Calculated properties

Ti5TaC3 (P31m)
functional: r²SCAN
formation energy from the elements: -0.74 eV atom⁻¹

In3AlAs4 (Pmm2)
functional: HSE
formation energy from the elements: -0.42 eV atom⁻¹